DFT results

## WZ AlAs, (11-20) surface, 16.0 Å thin film
PBEsol results
calculated Eg: 1.44 eV
observed: bulk AlAs (sphalerite, F-43m): band gap 2.23 eV (298 K)

## BiSb3Se3Te3, neutral selenium vacancy (next to 1 Bi and 5 Sb) in a sheet, 20-atom host supercell, chemical potentials taken from the elemental phases
MACE-MPA-0 (machine-learned potential) results
E_f: 1.35 eV